RPBE predicts that Cl at a vacancy of Ti near Ti on Al's site in orthorhombic Al2Ti in Cmmm (replacing one 4j Al atom, with the a axis shorter than b) (remark: not checked against measurements) has a formation energy relative to that of off-center Cl on Al's site, at the 4j Al site of -0.05 eV.